Calculated properties

1. amorphous indium gallium zinc oxide with an atomic ratio of In:Ga:Zn = 4:2:3, O atom (of a hydroxyl; neighbours Zn at 2.02 Å (which has 4 O), Zn at 2.05 Å (4 O), In at 2.30 Å (6 O); H at 0.993 Å; 0.99 Å from the defect) at interstitial H (charge +1; as a hydroxyl; nearest metals Zn at 2.3 Å, Zn at 2.4 Å, In at 2.7 Å, In at 2.8 Å and Ga at 2.9 Å): r2SCAN with a full core hole (remark: such values missed their lab check; a learned potential made the glass; the structure isn't a minimum in HSE06; includes a lasting rearrangement of the glass) oxygen K-edge absorption threshold shift ΔE relative to the same atom in the absence of the defect 1.64 eV, O K-edge NEXAFS centroid shift referenced to the same atom without the defect 1.04 eV
2. a-InGaZnO4 model prepared by cooling at 270 K/ps, O atom (of a hydroxyl; neighbours Ga at 2.00 Å (which has 4 O), Zn at 2.04 Å (4 O), Zn at 2.10 Å (4 O); H at 0.983 Å; 0.98 Å from the defect) at interstitial H (charge +1; as a hydroxyl; nearest metals Ga at 2.4 Å, Zn at 2.4 Å, Zn at 2.6 Å, Zn at 2.9 Å and Zn at 3.2 Å): LAK with a full core hole on r2SCAN geometries (remark: such values missed their lab check; a learned potential made the glass) oxygen K-edge absorption threshold shift ΔE relative to the same atom in the absence of the defect 2.69 eV, O K-edge NEXAFS centroid shift referenced to the same atom without the defect 1.12 eV
3. Ga2O3 in the amorphous state, O atom (neighbours Ga at 1.82 Å (which has 4 O), Ga at 1.89 Å (4 O), Ga at 2.11 Å (5 O); 2.31 Å from the defect) at an O vacancy (charge +2; the missing O was bonded to 4 Ga; nearest metals Ga at 2.1 Å, Ga at 2.2 Å, Ga at 2.3 Å, Ga at 2.4 Å and Ga at 3.3 Å): LAK with a full core hole on r2SCAN geometries (remark: such values missed their lab check; a learned potential made the glass) oxygen K-edge absorption threshold shift ΔE relative to the same atom in the absence of the defect 0.10 eV, O K-edge NEXAFS centroid shift referenced to the same atom without the defect -0.54 eV
4. amorphous indium gallium zinc oxide with an atomic ratio of In:Ga:Zn = 3:1:1, O atom (of a hydroxyl; neighbours In at 2.24 Å (which has 5 O), In at 2.33 Å (6 O), In at 2.37 Å (6 O), Zn at 2.49 Å (5 O); H at 0.972 Å; 0.97 Å from the defect) at interstitial H (charge +1; as a hydroxyl; nearest metals Zn at 2.5 Å, In at 2.7 Å, Zn at 2.7 Å, In at 2.8 Å and Zn at 2.8 Å): r2SCAN with half a core hole (remark: such values missed their lab check; a learned potential made the glass) oxygen K-edge absorption threshold shift ΔE relative to the same atom in the absence of the defect 2.54 eV, O K-edge NEXAFS centroid shift referenced to the same atom without the defect 1.77 eV
5. amorphous In-Zn mixed oxide with a molar In-to-Zn ratio of 1:1, hydroxyl's O at interstitial H (charge +1): r2SCAN with a full core hole (remark: such values missed their lab check; a learned potential made the glass; some sites aren't minima in HSE06; most sites include a lasting rearrangement of the glass) chemical shift of the O K absorption edge onset relative to the same atom with no defect (top of the range over 15 sites) 2.18 eV, site-to-site variation in the shift of the oxygen K-edge onset (1σ, 15 sites) 0.35 eV, average defect-induced shift in the oxygen K-edge absorption onset over the 5 sites with 2 In and 1 Zn bonded neighbours, each referenced to the same atom without the defect 1.74 eV, shift of the onset of the O K-edge absorption (relative to the same atom without the defect, mean over the 4 sites where it's bonded to 3 In) 1.73 eV, average defect-induced shift in the oxygen K-edge absorption onset over the 3 sites with 1 In and 2 Zn bonded neighbours, each referenced to the same atom without the defect 1.87 eV, shift of the onset of the O K-edge absorption (relative to the same atom without the defect, mean over the 3 sites where it's bonded to 3 Zn) 1.71 eV
6. amorphous In-Ga mixed oxide with a molar In-to-Ga ratio of 3:1, O atom (of a hydroxyl; neighbours In at 2.19 Å (which has 6 O), In at 2.29 Å (6 O), In at 2.33 Å (6 O); H at 0.992 Å; 0.99 Å from the defect) at interstitial H (charge +1; as a hydroxyl; nearest metals In at 2.7 Å, In at 2.8 Å, In at 2.8 Å, In at 3.0 Å and In at 3.0 Å): r2SCAN with a full core hole (remark: such values missed their lab check; a learned potential made the glass; includes a lasting rearrangement of the glass) oxygen K-edge absorption threshold shift ΔE relative to the same atom in the absence of the defect 1.18 eV, O K-edge NEXAFS centroid shift referenced to the same atom without the defect 0.69 eV
7. amorphous In-Ga oxide (In:Ga = 1:1), O atom (of a hydroxyl; neighbours In at 2.26 Å (which has 6 O), In at 2.28 Å (5 O), In at 2.33 Å (6 O); H at 0.980 Å; 0.98 Å from the defect) at interstitial H (charge +1; as a hydroxyl; nearest metals In at 2.7 Å, In at 2.7 Å, Ga at 2.8 Å, In at 2.8 Å and In at 2.9 Å): r2SCAN with a full core hole (remark: such values missed their lab check; a learned potential made the glass; includes a lasting rearrangement of the glass) oxygen K-edge absorption threshold shift ΔE relative to the same atom in the absence of the defect 2.05 eV, O K-edge NEXAFS centroid shift referenced to the same atom without the defect 0.68 eV
8. amorphous indium gallium zinc oxide with an atomic ratio of In:Ga:Zn = 1:2:1, O atom (of a hydroxyl; neighbours Zn at 2.03 Å (which has 4 O), In at 2.14 Å (6 O), In at 2.44 Å (6 O); H at 0.973 Å; 0.97 Å from the defect) at interstitial H (charge +1; as a hydroxyl; nearest metals Zn at 2.4 Å, In at 2.6 Å, In at 2.6 Å, Ga at 2.9 Å and Ga at 3.0 Å): r2SCAN with a full core hole (remark: such values missed their lab check; a learned potential made the glass) oxygen K-edge absorption threshold shift ΔE relative to the same atom in the absence of the defect 1.54 eV, O K-edge NEXAFS centroid shift referenced to the same atom without the defect 0.76 eV